DFT results

Task: estimate the HSE06 on r2SCAN geometries result for a Ga atom (neighbours O at 1.84, 1.88 and 1.89 Å; H at 1.86 Å; nearest metal Ga at 2.67 Å; 1.53 Å from the defect) at an O vacancy holding one H (charge 0; as H on metal; the missing O was bonded to 3 Ga; nearest metals Ga at 1.5 Å, Ga at 1.8 Å, Ga at 2.1 Å, Ga at 3.2 Å and Ga at 3.7 Å) in amorphous Ga-Zn mixed oxide with a molar Ga-to-Zn ratio of 5:1 (remark: not checked against measurements; a learned potential made the glass; this method's Ga and In couplings were 30 to 70% too small in two measured radicals; the isotropic part lacks core polarization; this form is never the stable one in HSE06).
Answer: a_iso for ⁶⁹Ga 687 MHz, principal ⁶⁹Ga hyperfine coupling constant of smallest magnitude 643 MHz, ⁶⁹Ga HFC tensor principal value of intermediate magnitude 650 MHz and ⁶⁹Ga hyperfine coupling Azz (largest-magnitude principal value) 769 MHz